Simulation summary

Rb2Li2SiO4 (#2) / r2SCAN shifted to the HSE06 gap / n(589 nm) at 38° from the b axis 1.61 / 589 nm refractive index along an indicatrix axis inclined at 19° to a 1.63 / refractive index (589 nm, 27° from c) 1.63